First-principles data

Q: What does r2SCAN give for Fe7C3 (space group Pnma)?
A: The states at the Fermi level per eV per atom of its element (Fe 3d) is 0.56 and the states at the Fermi level per eV per atom of its element (C 2p) is 0.14.